Computed values

## amorphous SiO₂ with an areal fluorine density of 4.1 atoms/nm², etch step (*O)2SiF2 + CF4(g) → (*O)SiF3 + *OCF3 (CF4 breaking the Si-O back bond), site: Si, initial bonds: F 1.56 Å, F 1.58 Å, O 1.60 Å, O 1.61 Å, bond broken: 1.61 Å, cell area: 1.45 nm²
r2SCAN+rVV10 results
remark: this method missed its lab check on barriers; one patch of a glass that a learned potential made; one site of one small amorphous model; the surface is metastable, as it has a lower form
forward barrier from the adsorbed state: 3.16 eV
TS energy relative to isolated reactants: 2.83 eV
activation energy of the reverse reaction: 2.71 eV
effective barrier (largest energy rise from an earlier to a later state along the pathway): 3.16 eV

## otherwise adsorbate-free Si(001)-2×1 at +1.5% in-plane strain, reaction H* + H* → H2(g) (recombinative desorption) at the two atoms of one dimer (Si-H and Si-H), cell cross-section 2.44 nm² parallel to the surface
RPBE//r2SCAN+rVV10 results
remark: r2SCAN+rVV10 missed its lab check on barriers
reaction barrier: 2.32 eV
activation energy of the reverse reaction starting from the adsorbed products: 0.60 eV